| Crystal | Functional | Remark | Intrinsic activation energy of the surface step, from the adsorbed reactant [eV] |
|---|---|---|---|
| elementary step CH2OH* + * → CHOH* + H* on Ru(10-11) | optB88-vdW//rev-vdW-DF2 | the same calculation in rev-vdW-DF2 missed its lab check | 0.38 |
| the reaction CH2OH* → CH2* + OH* on Al/Ir-terminated IrAl(110) | rev-vdW-DF2 | this method missed its lab check | 0.45 |